Simulation summary

PbSn3Se2S2 (space group Cmmm) by LDA (VWN) (remark: doubtful: it includes the strain energy of another functional's geometry) => energy of mixing ΔE_mix (reference states: PbSn3Se4 and PbSn3S4, both in space group Cmmm) 17.34 meV atom⁻¹
PbSn3SeS3 (space group Amm2) by DFT (PBEsol) (remark: doubtful: the cell and its end members may not have kept one structure) => energy of mixing ΔE_mix (reference states: PbSn3Se4 and PbSn3S4, both in space group Cmmm) 5.966 meV atom⁻¹